First-principles data

| Formula | Symmetry | Case | Method | Remark | Substitution energy E_sub [eV] |
|---|---|---|---|---|---|
| 1T-HfS2 | P-3m1 | Cl substituting for S, under -3% of biaxial strain in the (0001) plane, 1 in 18 | MACE-MPA-0+D3(BJ) (machine-learned potential) | - | -0.67 |
| tetragonal ordered W0.5Mo0.5Ge0.5Si1.5 | P4mm | Re_{Mo}, 1-in-4 replacement | r2SCAN | - | 0.56 |
| Sn2PtS4Se2 | P3m1 | As substituting for Se (next to 3 Pt), 1 in 8 | SevenNet-l3i5 (machine-learned potential) | doubtful: it includes the strain energy of another functional's geometry | 0.39 |
| cubic ordered Cs0.25K0.75Br | Im-3m | S_{Br}, 1-in-16 replacement | RPBE | doubtful: it includes the strain energy of another functional's geometry | 2.86 |